ωB97M-V//ωB97X-D3(BJ) predicts that the gas-phase abstraction Al(CH3CH(CH3)O)(CH3)2 + H → Al(CH3CH(CH2)O)(CH3)2 + H2 has a Δ_rH(298 K) of -2.4 kJ/mol, a reaction Gibbs energy Δ_rG at 100 °C and 1 bar of -8.7 kJ/mol, a reaction Gibbs energy Δ_rG at 200 °C and 1 bar of -10.9 kJ/mol, a reaction Gibbs energy Δ_rG at 300 °C and 1 bar of -13.2 kJ/mol and a reaction Gibbs energy Δ_rG at 400 °C and 1 bar of -15.7 kJ/mol.
PBE0-D3(BJ)//ωB97X-D3(BJ) predicts that the gas-phase abstraction ScBr3 + SiCl3 → ScBr2 + SiBrCl3 (remark: the same calculation in ωB97M-V missed its lab check on transition metals' reaction enthalpies) has a Δ_rH(298 K) of 50.5 kJ/mol.
PBE0-D3(BJ)//ωB97X-D3(BJ) gives the abstraction reaction Ta(CH3)3Cl2 + Cl → Ta(CH2)(CH3)2Cl2 + HCl in the gas phase (remark: the same calculation in ωB97M-V missed its lab check on transition metals' reaction enthalpies) a Δ_rH(298 K) of -30.4 kJ/mol.
CCSD(T)//ωB97X-D3(BJ) gives the insertion channel of the gas-phase SiF2 + B(CH3)3 reaction leading to CH3B(CH3)SiF2CH3 a Δ_rH(298 K) of -116.8 kJ/mol.
r²SCAN-D4//ωB97X-D3(BJ) gives Rh(acac) + HBr → RhH(acac)Br (oxidative addition, gas phase) (acac: acetylacetonate) (remark: the same calculation in ωB97M-V missed its lab check on transition metals' reaction enthalpies; a ground state's spin is unsure) a Δ_rH(298 K) of -225.1 kJ/mol.
PBE0-D3(BJ)//ωB97X-D3(BJ) gives the gas-phase reaction Ir(cod)Cp + N2H4 → Ir(NH2NH)(cod) + CpH (cod: 1,5-cyclooctadiene) (remark: the same calculation in ωB97M-V missed its lab check on transition metals' reaction enthalpies) a Δ_rH(298 K) of 143.9 kJ/mol.
CCSD(T)//ωB97X-D3(BJ) predicts that the gas-phase reaction TiH2F2 + H2 → TiH3F + HF (remark: the same calculation in ωB97M-V missed its lab check on transition metals' reaction enthalpies) has a Δ_rH(298 K) of 222.0 kJ/mol.
PBE0-D3(BJ)//ωB97X-D3(BJ) predicts that the gas-phase insertion CuI + SiF2 → Cu(SiF2I) (remark: the same calculation in ωB97M-V missed its lab check on transition metals' reaction enthalpies; a species has a lower, rearranged form) has a Δ_rH(298 K) of -129.3 kJ/mol.
CCSD(T)//ωB97X-D3(BJ) predicts that the metathesis reaction MoOCl3 + Zn(C2H5)2 → MoO(C2H5)Cl2 + Zn(C2H5)Cl in the gas phase (remark: not checked against measurements) has a Δ_rH(298 K) of -87.1 kJ/mol.
ωB97M-V//ωB97X-D3(BJ) predicts that the gas-phase protolysis SiH(N(CH3)2)(OCH3)2 + CH3OH → Si(N(CH3)2)(OCH3)3 + H2 has a Δ_rH(298 K) of -112.5 kJ/mol, a reaction Gibbs energy Δ_rG at 100 °C and 1 bar of -93.2 kJ/mol, a reaction Gibbs energy Δ_rG at 200 °C and 1 bar of -88.0 kJ/mol, a reaction Gibbs energy Δ_rG at 300 °C and 1 bar of -83.0 kJ/mol and a reaction Gibbs energy Δ_rG at 400 °C and 1 bar of -78.1 kJ/mol.
ωB97M-V//ωB97X-D3(BJ) predicts that the gas-phase silylation Sc(Me-amd)Cp2 + SiH4 → Sc(Me-amd)(SiH3)Cp + CpH (Me-amd: N,N'-dimethylacetamidinate) (remark: not checked against measurements) has a Δ_rH(298 K) of 185.6 kJ/mol, a reaction Gibbs energy Δ_rG at 100 °C and 1 bar of 168.0 kJ/mol, a reaction Gibbs energy Δ_rG at 200 °C and 1 bar of 163.5 kJ/mol, a reaction Gibbs energy Δ_rG at 300 °C and 1 bar of 159.0 kJ/mol and a reaction Gibbs energy Δ_rG at 400 °C and 1 bar of 154.5 kJ/mol.
CCSD(T)//ωB97X-D3(BJ) predicts that the metathesis reaction CuI + Al(C2H5)3 → Cu(C2H5) + Al(C2H5)2I in the gas phase (remark: not checked against measurements) has a Δ_rH(298 K) of 12.0 kJ/mol.
PBE0-D3(BJ)//ωB97X-D3(BJ) predicts that the gas-phase abstraction Ru(acac)2(CO)2 + OH → Ru(CH3C(O)CHC(CH2)O)(acac)(CO)2 + H2O (acac: acetylacetonate) (remark: the same calculation in ωB97M-V missed its lab check on transition metals' reaction enthalpies) has a Δ_rH(298 K) of -97.6 kJ/mol.
r²SCAN-D4//ωB97X-D3(BJ) predicts that the gas-phase reaction MoCl2F2 + HF → MoClF3 + HCl (remark: the same calculation in ωB97M-V missed its lab check on transition metals' reaction enthalpies) has a Δ_rH(298 K) of 11.3 kJ/mol.
r²SCAN-D4//ωB97X-D3(BJ) gives gas-phase Rh(hfac)(CO)2 + HCOOH ⟶ Rh(HCOO)(CO)2 + Hhfac (Hhfac: hexafluoroacetylacetone (enol), hfac: hexafluoroacetylacetonate) (remark: the same calculation in ωB97M-V missed its lab check on transition metals' reaction enthalpies) a Δ_rH(298 K) of 50.7 kJ/mol.
RPBE//PBE0-D3(BJ) predicts that the gas-phase reaction HfI3 → HfI2 + I (remark: not checked against measurements) has a Δ_rH(298 K) of 328.8 kJ/mol.
PBE0-D3(BJ)//ωB97X-D3(BJ) gives the metathesis reaction MoO2Br2 + TiCl4 → MoO2BrCl + TiBrCl3 in the gas phase (remark: not checked against measurements) a Δ_rH(298 K) of 4.4 kJ/mol.
PBE0-D3(BJ)//ωB97X-D3(BJ) predicts that the gas-phase oxidative addition MoHCp(CO)2 + SiH2Cl2 → MoH2(SiHCl2)Cp(CO)2 (remark: the same calculation in ωB97M-V missed its lab check on transition metals' reaction enthalpies; the bond is only partly broken in the product) has a Δ_rH(298 K) of -177.4 kJ/mol.
ωB97M-V//ωB97X-D3(BJ) predicts that the gas-phase ligand exchange Rh(acac)(cod) + SiH3N(CH3)2 → Rh(N(CH3)2)(cod) + SiH3OC(CH3)(CHC(CH3)(O)) (acac: acetylacetonate, cod: 1,5-cyclooctadiene) (remark: not checked against measurements) has a Δ_rH(298 K) of 165.5 kJ/mol, a reaction Gibbs energy Δ_rG at 100 °C and 1 bar of 160.1 kJ/mol, a reaction Gibbs energy Δ_rG at 200 °C and 1 bar of 158.8 kJ/mol, a reaction Gibbs energy Δ_rG at 300 °C and 1 bar of 157.4 kJ/mol and a reaction Gibbs energy Δ_rG at 400 °C and 1 bar of 156.1 kJ/mol.
PW6B95-D3(BJ)//ωB97X-D3(BJ) gives the gas-phase abstraction reaction of YCl3 with SiCl3 to give YCl2 and SiCl4 (remark: the same calculation in ωB97M-V missed its lab check on transition metals' reaction enthalpies) a Δ_rH(298 K) of 58.8 kJ/mol.
PW6B95-D3(BJ)//ωB97X-D3(BJ) predicts that the gas-phase abstraction reaction of WBr5 with GeH3 to give WBr4 and GeH3Br (remark: the same calculation in ωB97M-V missed its lab check on transition metals' reaction enthalpies; strong spin-orbit coupling is left out) has a Δ_rH(298 K) of -162.8 kJ/mol.
ωB97M-V//ωB97X-D3(BJ) predicts that the vapor-phase protolysis CrO2Cl2 + HN(CH3)2 -> CrO2(N(CH3)2)Cl + HCl (remark: this method missed its lab check on transition metals' reaction enthalpies) has a Δ_rH(298 K) of -26.6 kJ/mol, a reaction Gibbs energy Δ_rG at 100 °C and 1 bar of -19.6 kJ/mol, a reaction Gibbs energy Δ_rG at 200 °C and 1 bar of -17.4 kJ/mol, a reaction Gibbs energy Δ_rG at 300 °C and 1 bar of -15.3 kJ/mol and a reaction Gibbs energy Δ_rG at 400 °C and 1 bar of -13.3 kJ/mol.
PBE0-D3(BJ)//ωB97X-D3(BJ) gives the gas-phase protolysis SiH(N(CH3)2)3 + HCl → SiCl(N(CH3)2)3 + H2 a Δ_rH(298 K) of -105.9 kJ/mol.
r²SCAN-D4//ωB97X-D3(BJ) predicts that the oxidative addition reaction IrH(CO)3 + CH4 → IrH2(CH3)(CO)3 in the gas phase (remark: the same calculation in ωB97M-V missed its lab check on transition metals' reaction enthalpies) has a Δ_rH(298 K) of 2.5 kJ/mol.